crystal & symmetry & case & experiment & method & remark & result \\
\hline
HfW2SiC4 & P3m1 & - & - & HSE12 & - & average volume per atom 12.9 Å3/atom \\
WPd3 & I4/mmm & under uniaxial strain of +1% in the [110] direction & - & r²SCAN & - & avg. transverse strain εT -0.311 % \\
tin disulfide & Fd-3m & - & SnS2 (CdI2 type, P-3m1): smallest direct gap 2.88 eV (single crystal, forbidden direct transitions, optical absorption) & HSE06 & - & calculated min. direct gap 2.225 eV \\
copper monotelluride & P42/mnm & - & - & HSE06 & - & lowest q = 0 optical phonon frequency ν_opt (minus sign if imaginary) 22.39 cm-1 \\
CaMgSn & P4/nmm & - & - & LDA & - & calculated band-gap energy 0.00 eV \\
WPtNi2 & I-4m2 & - & - & HSE06 & - & D(E) averaged from about 0.2 eV below to about 0.2 eV above EF 0.448 states/eV per atom; average electron speed at the Fermi level 4.142 10⁵ m/s \\
Pb3Sn3Se2S4 & P1 & - & - & revTPSS & doubtful: it includes the strain energy of another functional's geometry & formation enthalpy -0.46 eV atom⁻¹ \\
CaCu2P & I-4m2 & - & - & LDA & - & average volume per atom 17.1 Å3/atom \\
Ba2SrNa & Cmmm & - & - & OFR2 & doubtful: it includes the strain energy of another functional's geometry & formation enthalpy 0.02 eV atom⁻¹ \\
MoVP & P-62m & - & - & MACE-MPA-0 (machine-learned potential) & - & average volume per atom 13.3 Å3/atom \\
Cs3SbS3 & R3m & - & - & PET-MAD-S 1.6+D3(BJ) (machine-learned potential) & without LO-TO splitting & ω_max(Γ) 328 cm-1 \\
LiLuNiSn & F-43m & - & - & r2SCAN+rVV10 & - & average volume per atom 16.3 Å3/atom \\